Calculated properties

## 4H-AlGaN2 drift region 20 µm thick with a doping level of 2 × 10¹⁵ cm⁻³
DFT (PBEsol) results
energy relative to the constituent binaries: 14.6 meV/atom